gallium zinc oxide (amorphous, 2 Ga per 1 Zn), Ga atom (bonded to 4 O; 2.92 Å from the defect) at interstitial H (charge -1; as a hydroxyl; nearest metals Ga at 2.4 Å, Ga at 2.6 Å, Ga at 2.8 Å, Ga at 2.9 Å and Ga at 3.1 Å) | HSE06 on r²SCAN geometries (remark: such values missed their lab check; a learned potential made the glass; metals trap two of the electrons; the sign means little, as η is near 1) | ⁷¹Ga NMR quadrupolar coupling parameter C_Q 14.7 MHz
w-AlN, Ta at the Al position (Ta_{Al}), charge -1, spin 3/2, about Cs symmetry, nucleus: Ta with 5 N at 2.08 to 2.79 Å, part of the defect and with the most spin | DD-PBE0 on HSE06 geometries (remark: transition-metal guests' couplings missed their lab check; sensitive to the k-mesh; rough, as it's sensitive to the k-mesh; the orbital term is left out, and may be large; the isotropic part lacks core polarization) | A_dip(¹⁸¹Ta) (A∥ = A_iso + 2A_dip) 28.3 MHz
one adsorbed Pd atom on an Re(0001) substrate | RPBE (remark: the same calculation in r2SCAN+rVV10 missed its lab check on barriers) | adatom migration barrier for hopping in the most favourable direction 0.316 eV
tantalum at the Σ13 (510)[001] symmetric tilt boundary of face-centered cubic Cu, 1 solute atom per 0.98 nm² | DFT-PBEsol (remark: only its sign in r2SCAN was checked against measurements) | ΔW_sep per solute atom (Rice-Wang), as-cleaved solute site, negative for embrittlement 1.73 eV
4H-SiC (space group P6_3mc), Cl at the C position adjacent to As at the Si position (Cl_{C}–As_{Si}), h site of Si, k site of C, net magnetization 0 μB in the +2 charge state and 1 μB in the +1 charge state, +1 charge state in a metastable structure | DFT-r2SCAN (remark: such energies were too low in their lab check) | E_em^vert (e⁻ capture, initial q = +2) 0.32 eV | vertical optical ionization energy, electron to the conduction band, initial charge state +1 1.34 eV | photon energy of vertical emission on hole capture at charge +1, if radiative 1.26 eV | vertical photoionization energy for hole emission from charge state +2 2.29 eV
clean Si(100)-p(2×2) surface with asymmetric dimers, C atom (bonded to 3 H and C; one of 4 alike) of intact adsorbed SiH3(NiPr2), adsorbed at an areal density of 0.85/nm² | PBEsol ΔSCF on r²SCAN+rVV10 geometries (remark: not checked against measurements; at best metastable, as a reacted form is lower) | BE(C 1s) − BE(C 1s, C bonded to 3 H and C in SiH3(NiPr2) gas) -0.47 eV
β-Si3N4(0001) (NH2: 6.0 nm⁻², NH: 6.0 nm⁻²), band of the scissor of NH2 bonded to Hf and Si (3 modes per cell) at the reacting site before the step N-HfCl3* + N2H4 → N-HfCl2(NHNH2)* + HCl (earlier: HfCl4 binds at N-H and loses Cl as HCl), A_cell = 1.5 nm² | r²SCAN+rVV10 (remark: not checked against measurements) | I_IR per cell (E ⊥ surface) 31 km/mol
zinc blende ZnTe, Sn at the Zn position (Sn_{Zn}), spin-polarized, total moment 1 μB at charge state +1 and 0 μB at charge state 0 | DD-r²SCAN (remark: such values missed their lab check) | FWHM at 0 K of the luminescence from electron capture by a centre of charge +1 0.15 eV | emission linewidth at 0 K for hole capture by the 0 charge state 0.14 eV